Simulation summary

Compound; System; Method; Remark; Isotropic hyperfine constant a(²⁹Si) [MHz]; ²⁹Si anisotropic hyperfine parameter b (with A∥ = a + 2b) [MHz]
Si; Sn_Si-Cr_i associate, charge +1, spin 5/2, about C2v symmetry, nucleus: Si with 4 Si at 2.32 to 2.36 Å, 4.83 Å from the atom with the most spin, mean of 2 alike; PBEsol on HSE06 geometries; the isotropic part lacks core polarization; -4.28; -0.52
4H-SiC; defect pair of substitutional vanadium on the Si site and F in an interstitial position, 4H polytype, charge -2, spin 1, on the hexagonal site of Si, about Cs symmetry, nucleus: Si with 1 F at 1.86 Å and 4 C at 1.88 to 1.95 Å, 3.08 Å from the atom with the most spin, mean of 2 alike; HSE06; the isotropic part lacks core polarization; -15.9; -1.13